Simulation summary

compound & case & theory & remark & result \\
\hline
H-passivated AlN(000$\bar{1}$) & reaction H(g) + H* → H2(g) (abstraction by a radical) at a surface N atom, H on three top atoms in four, 1.00 nm² cell & r²SCAN+rVV10 & - & d(H–H) at the TS (bond formed) 0.87 Å; TS bond length of the N–H bond that is cleaved 1.37 Å; lower bound on the TS imaginary frequency 965 1/cm \\
Si$_{0.5}$Ge$_{0.5}$(100)-(2×1) with the dangling bond of each dimer atom saturated by one H & reaction Si-H* + BuSH → Si-SBu* + H2 (BuSH = butanethiol), 1.22 nm² cell & r²SCAN+rVV10 & one random arrangement of the alloy & H-H separation at the saddle point (bond formed in the reaction) 1.13 Å; S–Si separation at the saddle point for the bond that forms 2.41 Å; d$_{TS}$(Si–H) of the bond cleaved in the reaction 1.69 Å; d$_{TS}$(S–H) of the bond cleaved in the reaction 1.56 Å; lower limit of the transition-state imaginary frequency 1163 1/cm \\
hydrogen-passivated germanium (001) 2×1 surface at +1.5% strain parallel to the surface & reaction H* + H* → H2(g) (recombinative desorption) with one atom from each of two neighbouring top atoms that aren't dimerised (GeH-H and GeH-H), 2.64 nm² cell & r²SCAN+rVV10 & - & d(H–H) at the TS (bond formed) 0.76 Å; TS bond length of the shorter of the two Ge–H bonds that are cleaved 2.59 Å; TS bond length of the longer of the two Ge–H bonds that are cleaved 2.59 Å; lower bound on the TS imaginary frequency 303 1/cm \\
β-Si3N4(0001) with 6.0 NH2 and 6.0 NH per nm² & reaction N-H* + SiH2(NEt2)2 → N-SiH(NEt2)2* + H2 (first ligand exchange), 1.50 nm² cell & r²SCAN+rVV10 & - & H-H distance at the transition state (a bond that the reaction forms) 1.05 Å; saddle-point distance R(Si···N) of the bond formed in the reaction 1.84 Å; TS bond length of the scissile N-H bond 1.28 Å; TS bond length of the scissile Si-H bond 1.86 Å; TS imaginary frequency (lower bound) 1263 1/cm \\